Calculations on La3Cu3Ga8 (Immm) with DFT (r2SCAN) yield a per-atom electron population of the occupied Ga(4s) states of 1.1, a gallium 4s band centre (filled states only, Fermi level at zero) of -6.73 eV, a per-atom electron population of the occupied Ga(4p) states of 2.1 and a gallium 4p band centre (filled states only, Fermi level at zero) of -3.13 eV.